First-principles data

| Compound | Symmetry | Theory | Result |
|---|---|---|---|
| Co₃U₂O₈ | Pnnm | r2SCAN+U | sizes of spin moments (with spin-orbit coupling, Co) 2.54 μB; sizes of spin moments (with spin-orbit coupling, U) 0.82 μB |
| Rb3PuO4(OH)2·H2O | P21/c | DFT-r2SCAN | nearest neighbours (O–H) 0.97 Å; nearest neighbours (Pu–O) 1.87 Å; nearest neighbours (Rb–O) 2.85 Å |
| Ba₂Au₄Ga₃Sb | P4̄m2 | DFT-r2SCAN | plasma frequency 3.75 eV; rms Fermi velocity 4.83 ×10⁵ m/s; resistivity times mean free path 19.5 ×10⁻¹⁶ Ω m²; lowest plasma frequency 2.28 eV; highest plasma frequency 4.30 eV; resistivity times mean free path along best axis 14.9 ×10⁻¹⁶ Ω m² |
| Cs2H2Po | C2/c | r2SCAN+rVV10 | distance to the next valence band 0.00 eV |
| Rb₃Co₂F₇ | I4/mmm | r2SCAN+U | nearest neighbours (Co–F) 2.03 Å; nearest neighbours (Rb–F) 2.83 Å |
| MgPd₂Zn₂ | P4/mbm | DFT-r2SCAN | width of hyperbolic range 0.03 eV; mean interband ε2 from 800 to 2500 nm 26 |
| C₁₅H₁₈N₂O | P1 | r2SCAN+rVV10 | mean electron effective mass 2.60 electron masses |
| AlSbSe3 | Cmc21 | r2SCAN+rVV10 | volume 27.6 Å³ per atom |